DFT results

- VCo$_{6}$Ga in #123: r²SCAN Ga 4p orbital occupancy per atom 2.7, band center ε_4p − E$_{F}$ of occupied Ga states -4.53 eV
- Na$_{3}$LaCe$_{2}$S$_{6}$ in #12: r2SCAN+rVV10 valence band effective density of states N$_{v}$ at room temperature 1.3e+21 cm⁻³, VB1–VB2 splitting in the spin channel of the VBM 0.00 eV, energy distance to the opposite-spin VBM 2.07 eV